1. (0001) face of ruthenium with 25% of its hcp hollows filled by oxygen in a 2×2 superstructure, surface Ru atom (bonded to 9 Ru, and to Cl of the adsorbate; 1.2 Å below the adsorbate-free surface's top heavy atom) beside intact adsorbed SiH3Cl, adsorbed at a surface density of 0.99 × 10¹⁴ per cm²: r2SCAN on r2SCAN+rVV10 geometries (remark: at best metastable, as a reacted form is lower) Bader charge on Ru in the ground state 0.06 e, QTAIM charge of Ru in the presence of the core hole, including the hole's charge -0.22 e
2. Si-terminated fluorite CoSi2(111) / 4 atomic planes of hcp Ru(0001) / Si-terminated fluorite CoSi2(111) junction, bottom-up layer order, 7:13:7 surface meshes in the common cell, largest strain 1.3%, in-plane misorientation of close-packed rows 5° between layers 1 and 2 and 5° between layers 2 and 3, crystal axes of the two leads aligned: LAK + Landauer transport (remark: the same calculation in r2SCAN missed its lab check on sharp joins of pure metals; an idealized interface) specific resistance (resistance × area) 2.87 fΩ m², mean electron reflection probability 70.2 %, area-normalized Landauer conductance 0.2447 ×10¹⁵ S/m²
3. bare anatase TiO2(101), ordered monolayer of the alcohol C8H18O (R-OH → RO* + H*, R = octyl, H* on a surface anion): r2SCAN+rVV10 on rev-vdW-DF2 geometries (remark: not checked against measurements; a small difference, which magnifies errors; at one density or more, protons moved, so the layer isn't quite the equation's product) differential reaction energy per molecule from 2.58 to 3.45 molecules/nm² (negative = favorable) -1.4 eV, differential reaction energy per molecule from 3.45 to 5.17 molecules/nm² (negative = favorable) -1.8 eV
4. isolated system of one neutral iodine atom and one neutral hafnium atom, state: lowest found, energy reference: free atoms: scalar-relativistic LDA (remark: not checked against measurements) pair potential V(r) at r = 0.4 Å 8272.7 eV, pair potential V(r) at r = 0.45 Å 5695.3 eV, pair potential V(r) at r = 0.5 Å 4049.7 eV, pair potential V(r) at r = 0.6 Å 2199.5 eV, pair potential V(r) at r = 0.7 Å 1253.2 eV, pair potential V(r) at r = 0.8 Å 738.4 eV